Calculated properties

According to r2SCAN meta-GGA, a Hf atom occupying a Ta lattice site (Hf_Ta) in Na2TaNbO6 in R3, No. 146 (site fraction 1/4) has a calculated maximum gap around the Fermi energy of 4.619 eV and a calculated E_LUMO − E_HOMO of 0.043 eV.
At the PET-OMat-S (machine-learned potential) level, an In atom occupying an Al lattice site (In_Al) (site 1 of 2) in C14 ZrAl2 (site fraction 1/24) shows a substitutional energy of 0.94 eV.
At the rev-vdW-DF2 level, InTaS2Se2(001) in P21/c, No. 14 (9.5 Å thick film) shows an ionization potential (IP) of 4.88 eV.
According to DFT (PBE), Zr3TiN2 in Amm2, No. 38 has a DOS within ~0.2 eV of EF of 0.522 states/eV per atom, a Hill-averaged shear modulus GH of 92.93 GPa and an E_VRH of 237.7 GPa.
At the DFT (PBE) level, a B atom occupying a Si lattice site (B_Si) (site 4 of 7) in Sn2GeSi7 in Cm, No. 8 (B doping level: 14.3%) shows an a of 20.49 angstrom, a b of 3.848 angstrom, a lattice parameter c of 5.658 angstrom, an average distance from the impurity site to the 4 nearest atoms of 2.185 angstrom and a ΔV/V (per-atom volumes) of -8.350 %.
At the DFT (PBE) level, the neutral P vacancy (V_P) in InAlPAs in P3m1, No. 156 (36 atoms per supercell) (remark: doubtful) shows a M_tot per cell of 0.250 μB and a highest spin magnetic moment among all atomic sites of 0.056 μB.
At the HSE06@PBE level, wurtzite GaP(10-10) (6.7 Å thick film) shows an ionization potential (IP) of 5.78 eV. When GaP (F-43m) is measured, the ionisation energy is 5.83 eV (photothreshold).
According to DFT (PBE), BaCaPt3O8 in R3m, No. 160 (remark: doubtful: it includes the strain energy of another functional's geometry) has a formation energy of -1.26 eV atom⁻¹.
According to rev-vdW-DF2, the neutral Si vacancy (V_Si) (site 1 of 2) in PtPdSi2 in P21/m, No. 11 (pure-element reservoirs, 32-atom supercell) has an E_f of 1.04 eV.
At the DFT (PBE) level, the neutral La vacancy (V_La) in LaSc3N4 in Cmmm, No. 65 (pure-element reservoirs, 32-atom supercell) shows an E_f of 6.19 eV.
At the HSE06@PBE level, a N atom occupying an O lattice site (N_O) in HfO2 in P42/nmc, No. 137 (site fraction 1/16) shows a calculated maximum gap around the Fermi energy of 3.441 eV, a calculated E_LUMO − E_HOMO of 1.729 eV, a M_tot per cell of 1 μB and a highest spin magnetic moment among all atomic sites of 0.231 μB. As measured, undoped HfO2 (phase not stated) has a band gap of 5.9 eV.
According to MACE-MPA-0 (machine-learned potential), BaSrHfTiO6 in Pmmm, No. 47 has a bulk elastic modulus of 165 GPa.
At the r2SCAN meta-GGA level, an In atom occupying a Si lattice site (In_Si) in NbSiAs in P4/nmm, No. 129 (site fraction 1/8) shows a DOS within ~0.4 eV of EF of 0.247 states/eV per atom.
According to DFT (PBEsol), an As atom occupying a Sb lattice site (As_Sb) in B1 YSb (site fraction 1/16) has an a of 6.098 angstrom, an average distance from the impurity site to the 6 nearest atoms of 2.957 angstrom and a ΔV/V (per-atom volumes) of -1.073 %.
At the SevenNet-0 (machine-learned potential) level, HgCd2ZnO4(11-20) in P3m1, No. 156 (5.2 Å thick film) shows a surface energy per unit area of 0.47 J/m².
At the DFT (PBE) level, neutral interstitial Nb (Nb_i) in Nb5Te4 in I4/m, No. 87 (Te-rich case, periodic cell with 27 atoms) (remark: doubtful: it includes the strain energy of another functional's geometry) shows an E_f of 4.74 eV.
According to PET-MAD-S 1.6 (machine-learned potential), the (100) surface of NbAs in I41md (3.5 Å film) has a surface energy per unit area of 1.87 J/m².
According to DFT (PBEsol), Mg4ZnO5(100) in C2/m, No. 12 (4.3 Å thick film) has an ionization potential (IP) of 4.38 eV.
According to DFT (PBEsol), the (100) surface of Cu2Sb-type MnAlGe in P4/nmm (5.8 Å film) has an E_vac − EF of 4.64 eV.
According to DFT (PBEsol), a neutral Si-on-Ge antisite defect (Si_Ge) (site 5 of 5) in Ge7Si in C2/m, No. 12 (32 atoms per supercell) has an average nearest-neighbor outward relaxation at the defect site of -0.039 angstrom and a greatest distance moved by any host atom of 0.041 angstrom.
According to r2SCAN meta-GGA, the neutral C vacancy (V_C) (site 4 of 5) in SnSi4C5 in R3m, No. 160 (40 atoms per supercell) has a calculated maximum gap around the Fermi energy of 0.409 eV and a calculated E_LUMO − E_HOMO of 0.409 eV.
According to rev-vdW-DF2, a 2D form of ZrSe3 in P21/m, No. 11 (1L nanosheet) has a calculated direct gap Eg,dir of 0.567 eV.
At the HSE06 hybrid DFT level, a 2D form of Bi2Sb2Te5Se in Cm, No. 8 (2 layers thick) shows a calculated direct gap Eg,dir of 0.739 eV.
At the PET-OMAD-S (machine-learned potential) level, Mg in Im-3m, No. 229 shows a stiffness matrix element C11 of 33.18 GPa, a stiffness matrix element C12 of 34.87 GPa and a stiffness matrix element C44 of 31.57 GPa.